{"formula": "LaAlCl6", "sg": "C2", "xc": "PBEsol", "remark": "doubtful: it includes the strain energy of another functional's geometry", "formation energy [eV per atom]": -2.06}
{"formula": "C3H5AuClN", "sg": "P21/m", "case": "at 1 GPa", "xc": "r2SCANh", "calculated band gap [eV]": 4.21}
{"formula": "InAlSb2", "sg": "P3m1", "xc": "WC", "calculated smallest direct gap [eV]": 0.317}
{"formula": "Sr2TaO4", "sg": "I4/mmm", "xc": "PBEsol", "bulk modulus [GPa]": 143}
{"formula": "PdNi2AuIn6", "sg": "Pm", "xc": "SG4", "density of states within about 0.2 eV of the Fermi level [states/eV per atom]": 0.263}
{"formula": "Zr4N3", "sg": "R3m", "xc": "PBEsol", "remark": "doubtful: the average over energy may be far from the value at the Fermi level itself, and can even change the other way", "density of states within about 0.2 eV of the Fermi level [states/eV per atom]": 0.627}
{"formula": "Mg6TiO8", "sg": "Fm-3m", "xc": "PBEsol", "formation energy [eV per atom]": -2.82}
{"formula": "full-Heusler TiRu2Si", "case": "-0.5% uniaxial deformation along [110]", "xc": "PET-OMat-S (machine-learned potential)", "energy relative to the unstrained cell [meV/atom]": 0.340, "uniaxial stress, positive in tension [GPa]": -1.602}
{"formula": "Zr3PdNi3Bi4", "sg": "Pm", "xc": "SCAN", "remark": "doubtful: it includes the strain energy of another functional's geometry", "formation energy [eV per atom]": -0.38}
{"formula": "MgLa2", "sg": "I4/mmm", "case": "at 4.5 GPa", "xc": "PBEsol", "density of states within about 0.2 eV of the Fermi level [states/eV per atom]": 1.000, "mean Fermi velocity [10⁵ m/s]": 4.032}
{"formula": "Y2ScAlO6", "sg": "R-3", "xc": "SevenNet-l3i5 (machine-learned potential)", "formation energy [eV per atom]": -3.36}
{"formula": "FeSnAl", "sg": "I4mm", "xc": "HSE03", "largest spin moment on one atom [μB]": 1.789}